single tungsten adatom on the (111) surface of TiN with a full monolayer of oxygen where the next nitrogen layer would be / RPBE (remark: the same calculation in r2SCAN+rVV10 missed its lab check on barriers; an idealized termination) / E_a for hopping along the fast-diffusion direction 1.285 eV
Ag monomer on bare AlN(10-10) / r2SCAN+rVV10 (remark: this method missed its lab check on barriers) / E_a for hopping along the fast-diffusion direction 0.259 eV
a single N adatom on W(110) / GGA-PBEsol (remark: the same calculation in r2SCAN+rVV10 missed its lab check on barriers) / E_a for hopping along the fast-diffusion direction 0.714 eV
a single Ru adatom on Hf(0001) / RPBE (remark: the same calculation in r2SCAN+rVV10 missed its lab check on barriers; the slab's magnetism may be an artefact) / E_a for hopping along the fast-diffusion direction 0.290 eV
lone Ru adatom on Ru(0001) precovered with 0.25 ML of O / r2SCAN+rVV10 (remark: not checked against measurements; the adatom is metastable, as it's lower once it enters or rearranges the surface; the slab's magnetism may be an artefact; the added element's arrangement is assumed) / E_a for hopping along the fast-diffusion direction 0.556 eV
single Cu adatom on monolayer MoS2 under 1.5% of biaxial tension / GGA-PBEsol (remark: the same calculation in r2SCAN+rVV10 missed its lab check on barriers) / E_a for hopping along the fast-diffusion direction 0.346 eV
a single Mo adatom on bare GaAs(110) / GGA-PBEsol (remark: the same calculation in r2SCAN+rVV10 missed its lab check on barriers; a lower site may have been missed; it may sink or react before it hops; it lies within the top layers, so is no ordinary adatom; assumes that the spin changes freely along the path; functionals disagree on its spin) / E_a for hopping along the fast-diffusion direction 1.115 eV
single Pd adatom on a pseudomorphic Pd overlayer one atomic layer thick on Cu(111) / RPBE (remark: not checked against measurements; the adatom is metastable, as it's lower once it enters or rearranges the surface; the added element's arrangement is assumed) / E_a for hopping along the fast-diffusion direction 0.056 eV